r2SCAN+rVV10 predicts that the reaction O-H* + Ti(NMe2)4 → O-Ti(NMe2)3* + HNMe2 (Ti(NMe2)4 = tetrakis(dimethylamido)titanium) at a full inhibitor layer of bis(dimethylamino)dimethylsilane (bound by SiMe2(NMe2)2 + H* → SiC4H12N* + C2H7N; 2.1 per nm²) on OH-terminated amorphous SiO2 (4.1 OH nm⁻²) (lateral cell area: 1.45 nm²) (remark: an unconfirmed saddle; one patch of a glass that a learned potential made; the slab has a lower form) has a Bader atomic charge of the O atom taking part in the reaction, at the transition state of -1.55 e, a Bader atomic charge of the H atom taking part in the reaction, at the transition state of 0.59 e, a Bader atomic charge of the Ti atom taking part in the reaction, at the transition state of 2.06 e and a Bader atomic charge of the N atom taking part in the reaction, at the transition state of -1.23 e.